Simulation summary

rutile SnO2 (P42/mnm), Sb on Sn's site next to a vacancy of Sn, charge -2, spin 1/2, about C1 symmetry, nucleus: Sn with 6 O at 2.04 to 2.09 Å, 3.98 Å from the atom with the most spin
functional: HSE06
remark: not fully relaxed; the isotropic part lacks core polarization
principal ¹¹⁹Sn hyperfine coupling constant of smallest magnitude: 19.8 MHz
intermediate-magnitude principal component of the tin-119 hyperfine interaction: 20.6 MHz
largest-magnitude ¹¹⁹Sn A-tensor principal component: 21.0 MHz